Computed values

Calculations on the transition state of the gas-phase reaction Si(CH3)3(N(CH3)2) + Si(OCH3)(OSiH3)3 → Si(CH3)3(OSi(OSiH3)3) + N(CH3)3 (singlet path; second reactant: a molecular model of a methoxy group; surface modeled: silica) with ωB97X-D3(BJ) yield a Si-N distance (breaking bond) of 1.82 Å, a Si-N Mayer bond order (breaking bond) of 0.76, a C-O distance (breaking bond) of 2.00 Å, a C-O Mayer bond order (breaking bond) of 0.34, a Si-O distance (forming bond) of 2.47 Å and a Si-O Mayer bond order (forming bond) of 0.12.
With ωB97X-D3(BJ), we obtain for the gas-phase silylation SiH(N(CH3)2)3 + SiH4 → CH3N(CH3)SiH(SiH3)N(CH3)CH3 + HN(CH3)2 a Si-N distance (reacting bond in the first reactant) of 1.72 Å, a Si-N Mayer bond order (reacting bond in the first reactant) of 1.14, a Hirshfeld charge on the Si in the first reactant of 0.41 e, a H-Si distance (reacting bond in the second reactant) of 1.48 Å and a H-Si Mayer bond order (reacting bond in the second reactant) of 0.96.
With B3LYP-D4/C-PCM, we obtain for the first intermediate in the aqueous cleavage of the Si-N bond of Si(NH2)3-NHSiH3 (a cluster model of silicon nitride) by HF2⁻ with NH4⁺ (3 further explicit waters, etchant at 1 mol/L, its parts already together, associative path; at this point: adduct) a Si-N distance (bond to the leaving group) of 1.740 Å, a Si-F distance (new bond) of 1.734 Å and an angle between the new bond and the bond to the leaving group of 90 degrees.
With B3LYP-D4/C-PCM, we obtain for Si(NH<sub>2</sub>)<sub>2</sub>F-NHSiH<sub>3</sub>(aq) (prior to attack on the bond marked by the dash) a Si-N distance (bond to the leaving group) of 1.715 Å.
With B3LYP-D4/C-PCM, we obtain for the fifth transition state in the aqueous cleavage of the Si-N bond of Si(NH2)3-N(CH3)SiH3 (a cluster model of SiCN) by acid hydrolysis with H3O⁺ (3 further explicit waters, etchant at 1 mol/L, associative path; at this point: H transfer) a Si-N distance (bond to the leaving group) of 1.905 Å and a magnitude of the imaginary frequency of 966 cm-1.
With B3LYP-D4/C-PCM, we obtain for the third transition state in the aqueous cleavage of the Si-N bond of Si(OSi(OH)3)(OH)2-NHSiH3 (a cluster model of nitride with silica on it) by OH⁻ (3 further explicit waters, etchant at 1 mol/L, associative path; at this point: Si-N breaks) a Si-N distance (bond to the leaving group) of 2.351 Å and a magnitude of the imaginary frequency of 148 cm-1.
Calculations on the first transition state in the aqueous cleavage of the Si-N bond of Si(NH2)F2-N(SiH3)2 (a cluster model of silicon nitride) by acid hydrolysis with H3O⁺ (3 further explicit waters, etchant at 1 mol/L, associative path; at this point: Si-O forms) with B3LYP-D4/C-PCM yield a Si-N distance (bond to the leaving group) of 1.675 Å, a magnitude of the imaginary frequency of 44 cm-1, a Si-O distance (forming bond) of 2.640 Å and an angle between the forming bond and the bond to the leaving group of 82 degrees.
With B3LYP-D4/C-PCM, we obtain for the first intermediate in the aqueous cleavage of the Si-N bond of Si(OH)3-NH2 (a cluster model of silicon nitride) by water (helped by NH4⁺) (3 further explicit waters, etchant at 1 mol/L, associative path; at this point: adduct) a Si-N distance (bond to the leaving group) of 1.925 Å.
With B3LYP-D4/C-PCM, we obtain for the sixth intermediate in the aqueous cleavage of the Si-N bond of Si(NH2)F2-NHSiH3 (a cluster model of silicon nitride) by F⁻ (3 further explicit waters, etchant at 1 mol/L, associative path; at this point: adduct) a Si-N distance (bond to the leaving group) of 2.050 Å, a Si-O distance (new bond) of 1.752 Å and an angle between the new bond and the bond to the leaving group of 89 degrees.
Calculations on the third intermediate in the aqueous cleavage of the Si-N bond of Si(NH2)2F-NHSiH3 (a cluster model of silicon nitride) by water (6 further explicit waters, in pure water, associative path; at this point: adduct) with B3LYP-D4/C-PCM yield a Si-N distance (bond to the leaving group) of 1.731 Å, a Si-O distance (new bond) of 1.684 Å and an angle between the new bond and the bond to the leaving group of 118 degrees.
With ωB97X-D3(BJ), we obtain for the gas-phase reaction SiCl3(CH2CH2CH3) + SiH3NHSiH3 → SiCl2(N(SiH3)2)(CH2CH2CH3) + HCl (second reactant: a molecular model of an imide bridge; surface modeled: silicon nitride) a Si-N distance (new bond in the first product) of 1.70 Å, a Si-N Mayer bond order (new bond in the first product) of 1.15, a Hirshfeld charge on the Si at the reaction site in the first product of 0.40 e, a H-Cl distance (new bond in the second product) of 1.28 Å and a H-Cl Mayer bond order (new bond in the second product) of 0.99.
With ωB97X-D3(BJ), we obtain for gaseous Si(NMe2)(OH)⁺ (doublet, cation of: (dimethylamido)(hydroxo)silicon) a Si-N distance of 1.639 Å, a Si-O distance of 1.592 Å and a N-Si-O angle of 118 degrees.
Calculations on the transition state of the gas-phase reaction Si(CH3)3(NHSi(CH3)3) + SiF(OSiH3)3 → SiF(CH3)3 + Si(CH3)3(NHSi(OSiH3)3) (singlet path; second reactant: a molecular model of a fluoride; surface modeled: silica) with ωB97X-D3(BJ) yield a Si-N distance (breaking bond) of 1.96 Å, a Si-N Mayer bond order (breaking bond) of 0.67, a Si-F distance (breaking bond) of 2.26 Å, a Si-F Mayer bond order (breaking bond) of 0.23, a Si-F distance (forming bond) of 1.87 Å and a Si-F Mayer bond order (forming bond) of 0.58.
With B3LYP-D4/C-PCM, we obtain for the first intermediate in the aqueous cleavage of the Si-N bond of Si(NH2)3-N(SiH3)2 (a cluster model of silicon nitride) by water (helped by NH4⁺) (3 further explicit waters, etchant at 1 mol/L, associative path; at this point: adduct) a Si-N distance (bond to the leaving group) of 1.776 Å, a Si-O distance (new bond) of 1.772 Å and an angle between the new bond and the bond to the leaving group of 98 degrees.
Calculations on the third intermediate in the aqueous cleavage of the Si-N bond of Si(OH)3-NHCH3 (a cluster model of SiCN) by OH⁻ (3 further explicit waters, etchant at 1 mol/L, associative path; at this point: adduct) with B3LYP-D4/C-PCM yield a Si-N distance (bond to the leaving group) of 2.079 Å.
Calculations on the second intermediate in the cleavage of the Si–N bond of the SiCN cluster model Si(OH)<sub>3</sub>-NHCH<sub>3</sub> by OH⁻ in aqueous solution (3 further explicit waters, etchant at 1 mol/L, associative path; at this point: adduct) with B3LYP-D4/C-PCM yield a Si-N distance (bond to the leaving group) of 2.028 Å.
Calculations on the gas-phase reaction Si(CH3)3(N(CH3)2) + Si(OH)(OSiH3)3 → Si(CH3)3(OSi(OSiH3)3) + HN(CH3)2 (second reactant: a molecular model of a lone silanol; surface modeled: silica) with ωB97X-D3(BJ) yield a Si-N distance (reacting bond in the first reactant) of 1.74 Å, a Si-N Mayer bond order (reacting bond in the first reactant) of 1.07, a Hirshfeld charge on the Si in the first reactant of 0.41 e, a H-O distance (reacting bond in the second reactant) of 0.96 Å and a H-O Mayer bond order (reacting bond in the second reactant) of 0.93.
With B3LYP-D4/C-PCM, we obtain for the first transition state in the aqueous cleavage of the Si-N bond of Si(NHSiH3)2(NH2)-NH2 (a cluster model of silicon nitride) by OH⁻ (3 further explicit waters, etchant at 1 mol/L, associative path; at this point: Si-O forms) a Si-N distance (bond to the leaving group) of 1.754 Å, a magnitude of the imaginary frequency of 134 cm-1, a Si-O distance (forming bond) of 2.524 Å and an angle between the forming bond and the bond to the leaving group of 78 degrees.
With B3LYP-D4/C-PCM, we obtain for the first intermediate in the wet etching of silicon nitride by OH⁻(aq), modeled as Si-N bond breaking in the Si(NH<sub>2</sub>)<sub>3</sub>-NH<sub>2</sub> cluster (3 further explicit waters, etchant at 1 mol/L, associative path; at this point: adduct) a Si-N distance (bond to the leaving group) of 1.791 Å, a Si-O distance (new bond) of 1.820 Å and an angle between the new bond and the bond to the leaving group of 90 degrees.
Calculations on the Si-N pair (Si on Cu's site and interstitial N) in Cu (Fm-3m) (108-site supercell) with r2SCAN meta-GGA yield a Si-N distance (in the most stable configuration found) of 1.73 Å.
Calculations on the second transition state in the aqueous cleavage of the Si-N bond of Si(OH)3-NHSiH3 (a cluster model of silicon nitride) by H2O2 (keeping its O-O bond) (3 further explicit waters, etchant at 1 mol/L, associative path; at this point: H transfer) with B3LYP-D4/C-PCM yield a Si-N distance (bond to the leaving group) of 1.810 Å and a magnitude of the imaginary frequency of 699 cm-1.
With B3LYP-D4/C-PCM, we obtain for the second transition state in the aqueous cleavage of the Si-N bond of Si(NH2)2F-NHSiH3 (a cluster model of silicon nitride) by acid hydrolysis with H3O⁺ (1 further explicit water, etchant at 1 mol/L, associative path; at this point: 2 H transfers) a Si-N distance (bond to the leaving group) of 1.715 Å and a magnitude of the imaginary frequency of 666 cm-1.
Calculations on the eighth transition state in the aqueous cleavage of the Si-N bond of Si(NH2)2F-NHSiH3 (a cluster model of silicon nitride) by water (helped by H2PO4⁻) (3 further explicit waters, etchant at 1 mol/L, associative path; at this point: Si-N breaks) with B3LYP-D4/C-PCM yield a Si-N distance (bond to the leaving group) of 2.756 Å and a magnitude of the imaginary frequency of 91 cm-1.
Calculations on the second intermediate for Si-N bond breaking in Si3N4 wet etching by aqueous NH<sub>3</sub> (cluster model Si(NH<sub>2</sub>)<sub>2</sub>(OH)-NHSiH<sub>3</sub>) (3 further explicit waters, etchant at 1 mol/L, associative path; at this point: adduct) with B3LYP-D4/C-PCM yield a Si-N distance (bond to the leaving group) of 2.007 Å.
Calculations on transition state 2 of the aqueous Si(OH)<sub>3</sub>-NH<sub>2</sub> + HCl reaction (Si-N cleavage, silicon nitride cluster model) (3 further explicit waters, etchant at 1 mol/L, its parts already together, associative path; at this point: Si-N breaks) with B3LYP-D4/C-PCM yield a Si-N distance (bond to the leaving group) of 2.608 Å and a magnitude of the imaginary frequency of 131 cm-1.
With B3LYP-D4/C-PCM, we obtain for the second intermediate in the aqueous cleavage of the Si-N bond of Si(OH)3-NHSiH3 (a cluster model of silicon nitride) by water (helped by ethylenediamine) (3 further explicit waters, etchant at 1 mol/L, associative path; at this point: adduct) a Si-N distance (bond to the leaving group) of 2.084 Å.
With B3LYP-D4/C-PCM, we obtain for aqueous Si(NHSiH3)F2-NHSiH3 (before any attack on the bond shown by the dash) a Si-N distance (bond to the leaving group) of 1.686 Å.
With B3LYP-D4/C-PCM, we obtain for the first intermediate in the aqueous cleavage of the Si-N bond of Si(NH2)3-NHSi(OH)3 (a cluster model of silicon nitride) by acid hydrolysis with H3O⁺ (3 further explicit waters, etchant at 1 mol/L, associative path; at this point: adduct) a Si-N distance (bond to the leaving group) of 1.738 Å, a Si-O distance (new bond) of 1.954 Å and an angle between the new bond and the bond to the leaving group of 87 degrees.
Calculations on the third transition state in the aqueous cleavage of the Si-N bond of SiF3-NHSi(OH)3 (a cluster model of silicon nitride) by HF with H3O⁺ (3 further explicit waters, etchant at 1 mol/L, its parts already together, associative path; at this point: Si-O forms and H transfer) with B3LYP-D4/C-PCM yield a Si-N distance (bond to the leaving group) of 1.947 Å, a magnitude of the imaginary frequency of 48 cm-1, a Si-O distance (forming bond) of 3.211 Å and an angle between the forming bond and the bond to the leaving group of 73 degrees.
Calculations on the intermediate in the aqueous cleavage of the Si-N bond of Si(CH3)(OH)2-NHSiH3 (a cluster model of SiCN) by water (helped by H3PO4) (3 further explicit waters, etchant at 1 mol/L, associative path; at this point: adduct) with B3LYP-D4/C-PCM yield a Si-N distance (bond to the leaving group) of 2.017 Å.
Calculations on the fifth intermediate in the aqueous cleavage of the Si-N bond of Si(NH2)3-NHSiH3 (a cluster model of silicon nitride) by H2SO4 (3 further explicit waters, etchant at 1 mol/L, its parts already together, associative path; at this point: adduct) with B3LYP-D4/C-PCM yield a Si-N distance (bond to the leaving group) of 1.922 Å.
Calculations on the first transition state in the aqueous cleavage of the Si-N bond of Si(OH)2-NH in the ring Si(OH)2NH(SiH2NH)2 (a cluster model of silicon nitride) by water (helped by H3PO4) (3 further explicit waters, etchant at 1 mol/L, associative path; at this point: Si-O forms) with B3LYP-D4/C-PCM yield a Si-N distance (bond to the leaving group) of 1.705 Å, a magnitude of the imaginary frequency of 60 cm-1, a Si-O distance (forming bond) of 2.717 Å and an angle between the forming bond and the bond to the leaving group of 80 degrees.